First-principles data

## B2 PrMg
r2SCAN results
interband ε_2 at 3 eV: 9.8
interband ε_2 at 5 eV: 6.4

## Ca1 F8 In2 [C2/m, No. 12]
r2SCAN results
m_e*: 0.59 mₑ

## Cl3 F3 N3 P3 [Cmc21, No. 36]
r²SCAN+rVV10 results
average volume per atom: 17.9 A^3/atom

## Ni1 Pt6 Si2 [C2/m, No. 12]
r2SCAN results
reflectance at a wavelength of 450 nm: 54 %
reflectance at a wavelength of 550 nm: 60 %
reflectance at a wavelength of 633 nm: 65 %
reflectance at a wavelength of 650 nm: 65 %

## Ba2IrSi [P-3m1]
r2SCAN results
perceptual lightness L*: 72
a*: 0.00
CIELAB b*: 4
C*_ab: 4

## Nd1 Tl1 Zn1 [P63/mmc, No. 194]
r2SCAN results
reflectance at a wavelength of 450 nm: 46 %
reflectance at a wavelength of 550 nm: 46 %
reflectance at a wavelength of 633 nm: 50 %
reflectance at a wavelength of 650 nm: 51 %

## Bi1 Cl7 Tl4 [C2/m, No. 12]
r²SCAN+rVV10 results
number of 3p electrons per chlorine atom in filled states: 5.4
occupied Cl 3p band centre relative to the VBM: -2.03 eV

## V4FeRu [P4/mmm]
r2SCAN results
shortest V–Fe distance: 2.54 Å
shortest V–V bond length: 2.57 Å
shortest V–Ru distance: 2.59 Å

## K2 S6 Sc2 Ti1 [C2/m, No. 12]
r2SCAN results
average volume per atom: 23.9 A^3/atom

## Ni1 O6 Ti1 Tl2 [C2/m, No. 12]
r²SCAN+U shifted to the HSE06 gap results
refractive index (589 nm, nearly ⊥ bc plane): 2.68
b-axis refractive index at 589 nm: 2.69
n (λ = 589 nm, E at 3° to c): 2.88

## Ba3 Pt4 Sn4 [Immm, No. 71]
r2SCAN results
avg. Bader vol. (Ba): 27.2 Å³
avg. Bader vol. (Pt): 29.5 Å³
avg. Bader vol. (Sn): 26.1 Å³

## Ag1 Ca1 In1 Y1 [F-43m, No. 216]
r2SCAN results
volume-specific absorption cross-section σ_abs/V of a small sphere in H₂O (400–700 nm): 19 μm²/μm³
volume-specific absorption cross-section σ_abs/V of a small sphere in H₂O (700–1350 nm): 11 μm²/μm³

## Ca2 Fe1 O12 Si4 Zn1 [C2, No. 5]
r²SCAN+U results
Zn-site V_zz: 1.25 ×10²¹ V/m²
(V_xx − V_yy)/V_zz at the Zn site: 0.22
Zn quadrupolar coupling magnitude: 3.68 MHz
position of the highest-frequency peak in the zinc NQR spectrum: 1.09 MHz
Fe-site V_zz: 20.1 ×10²¹ V/m²
(V_xx − V_yy)/V_zz at the Fe site: 0.15

## Pb3Si2O7 [R-3c]
HSE06 results
theoretical band gap: 3.71 eV

## F5 Fr2 Hg1 [P4/mmm, No. 123]
r2SCAN results
largest on-site spin moment (sphere-integrated): 0.33 Bohr magnetons

## Fe1 Mg2 O6 Ta1 [P21/m, No. 11]
r²SCAN+U results
distance to the convex hull: 101 meV atom⁻¹
density: 6.11 g cm⁻³
SOC-corrected formation energy: -2.716 eV per atom